compound  space group  system  theory  remark  result
AuTa$_{4}$C$_{2}$As  P$\bar{6}$m2  (11$\bar{2}$0) facet, 8.1 Å film  HISS  doubtful: it includes the strain energy of another functional's geometry  specific surface energy 2.70 J m-2
CsVS2  C2/c  -  HSE06  -  calculated E$_{g}$^dir 1.783 eV; largest atomic spin magnetic moment 0.015 Bohr magnetons
TiNb$_{3}$Hf$_{2}$C$_{6}$  C2/m  (100) facet, 14.3 Å film  BEEF-vdW  doubtful  density of states N(E) averaged over approximately E$_{F}$ ± 0.2 eV 0.371 states/eV per atom
AlGaTi$_{4}$N$_{2}$  P$\bar{6}$m2  (11$\bar{2}$0) facet, 5.9 Å film  HSE06  -  calculated band-gap energy 0.00 eV
Y9Zn2Ga  Cmmm  -  AM05  doubtful: it includes the strain energy of another functional's geometry  ΔH$_{f}$ -0.19 eV/atom
Rh$_{3}$Mn$_{2}$Ge  Cmmm  (010) facet, 12.8 Å film  HSE06  -  calculated band-gap energy 0.00 eV
La5In3  I4/mcm  (101) surface, 11.0 Å film  PET-OMat-S (machine-learned potential)  -  specific surface energy 0.67 J m-2
Ta$_{2}$Te$_{3}$  P2$_{1}$/m  sheet, 2 layers  r2SCAN+D3(BJ)+SOC  -  density of states N(E) averaged over approximately E$_{F}$ ± 0.2 eV 0.303 states/eV per atom
Ta2Al  I41/amd  Ti substituting for Ta (next to 6 Al and 6 Ta), 1 in 16  r2SCAN  -  substitutional energy -0.29 eV
tolovkite (IrSbS)  P2$_{1}$3  (001) facet, 12.1 Å film  HSE06  -  calculated E$_{g}$^dir 1.085 eV
AuNi$_{3}$O  Pm$\bar{3}$m  substitutional nitrogen impurity at the oxygen site, 1 in 7  r2SCAN  -  substitutional energy 0.56 eV
SnInCu  P4$_{2}$/mmc  -  MACE-MPA-0 (machine-learned potential)  -  C44 13.01 GPa; Poisson's ratio (Voigt–Reuss–Hill average) 0.371; longitudinal wave velocity of the polycrystalline aggregate 3.280 km s⁻¹; v$_{t}$ (polycrystal) 1.487 km s⁻¹; Debye temperature Θ$_{D}$ from the average sound velocity 176.6 K
Ta$_{2}$ZnN$_{4}$  I4$_{1}$/amd  substitutional gallium impurity at the zinc site, 1 in 4  HSE06  -  calculated largest eigenvalue gap in the neighborhood of the Fermi level 1.049 eV; calculated energy of the lowest unoccupied state relative to the highest occupied state 0.000 eV
Hf$_{2}$CBi  P6$_{3}$/mmc  (11$\bar{2}$0) facet, 3.4 Å film  PBEsol  -  electron work function 4.14 eV
Ga$_{2}$GeO$_{5}$  Pnnm  -  r2SCAN+rVV10  -  calculated largest eigenvalue gap in the neighborhood of the Fermi level 3.266 eV; calculated energy of the lowest unoccupied state relative to the highest occupied state 3.266 eV
V$_{2}$WNbO$_{8}$  Cm  substitutional fluorine impurity at the oxygen site (site 4 of 8), 1 in 24  HSE03  -  net magnetic moment of the simulation cell (spin only) 16 Bohr magnetons; largest atomic spin magnetic moment 2.039 Bohr magnetons